When the (110) surface of PdTl2F6 (Fm-3m) (12.1 Å film) is calculated with HSE06, the mean distance to the nearest neighbour is 2.131 Å, the distance between the film's outermost nuclei is 11.58 Å and the shortest distance between two atoms is 1.897 Å.
We ran r2SCAN on the (110) surface of ZrTi2C3 (I4/mmm) (4.4 Å film) and found that its mean distance to the nearest neighbour is 2.103 Å, its distance between the film's outermost nuclei is 2.314 Å and its shortest distance between two atoms is 2.032 Å.
When the (100) surface of Rh3BSn (I4/mcm) (11.4 Å film) is calculated with r2SCAN, the mean distance to the nearest neighbour is 2.155 Å, the distance between the film's outermost nuclei is 10.48 Å and the shortest distance between two atoms is 1.916 Å.
We ran r2SCAN on the (110) surface of Sr2Ca2In2N (I41/amd) (5.5 Å film) and found that its mean distance to the nearest neighbour is 2.534 Å, its distance between the film's outermost nuclei is 4.490 Å and its shortest distance between two atoms is 2.153 Å.
When the (101) surface of YbPb (P4/mmm) (11.0 Å film) is calculated with r2SCAN (remark: doubtful), the mean distance to the nearest neighbour is 3.338 Å, the distance between the film's outermost nuclei is 8.573 Å and the shortest distance between two atoms is 3.327 Å.
We ran r2SCAN on the (110) facet of Ag$_{2}$CuIn$_{4}$ intermetallic (C2/m) (thickness t = 4.1 Å) and found that its mean distance to the nearest neighbour is 2.679 Å, its distance between the film's outermost nuclei is 3.077 Å and its shortest distance between two atoms is 2.632 Å.
When the (110) facet of Ta$_{2}$WMn intermetallic (Fm-3m) (thickness t = 8.8 Å) is calculated with PBEsol, the mean distance to the nearest neighbour is 2.642 Å, the distance between the film's outermost nuclei is 6.593 Å and the shortest distance between two atoms is 2.609 Å.
We ran r2SCAN on the (110) facet of LaPt$_{2}$SnP (lanthanum platinum tin phosphide) (P4/nmm) (thickness t = 6.7 Å) and found that its mean distance to the nearest neighbour is 2.624 Å, its distance between the film's outermost nuclei is 4.868 Å and its shortest distance between two atoms is 2.292 Å.